DFT results

With derived from HSE06, and from the study of a defect (r²SCAN, against HSE06's band edges), we obtain for O on N's site in MoN2 [P-6m2] an E_f(ionized donor, E_F = E_CBM) of 2.90 eV.

With derived from HSE06, and from the study of a defect (r²SCAN, against HSE06's band edges), we obtain for a Co substitutional on Fe (Co_{Fe}) in FeSbSe [#14] an E_f(ionized donor, E_F = E_CBM) of 0.40 eV.

With derived from HSE06, and from the study of a defect (r²SCAN+rVV10, against HSE06's band edges), we obtain for a Sn substitutional on In (Sn_{In}) in Ga2InAg3Se6 [#82] an E_f(ionized donor, E_F = E_CBM) of 0.95 eV.

Calculations on a Br substitutional on Se (Br_{Se}) in Th2Se5 [#60] with derived from HSE06, and from a hydrogen-like model (on r²SCAN's band mass), and from the study of a defect (r²SCAN, against HSE06's band edges) yield an E_f(ionized donor, E_F = E_CBM) of 1.57 eV.

With derived from HSE06, and from a hydrogen-like model (on r²SCAN's band mass), and from the study of a defect (r²SCAN, against HSE06's band edges), we obtain for a Cl substitutional on S (Cl_{S}) in vysotskite (PdS) [#84] an E_f(ionized donor, E_F = E_CBM) of 0.49 eV.